DFT results

Formula; Space group; Theory; Result
Ga₄N₃As; P3m1; PET-OMat-S (machine-learned potential); volume 14.2 Å³/atom
beryllium cadmium zinc sulfide BeCdZnS₃; P3m1; HSE06@PBE; computed band gap 2.77 eV